[LDA] SrRh2 in Fd-3m, No. 227: near-Fermi-level density of states (DOS, window half-width ≈ 0.2 eV) = 1.152 states/eV per atom